Computed values

* CoSnSi [P21/m]: PBEsol average distance from the Sn site to its 10 nearest neighbors 2.929 Å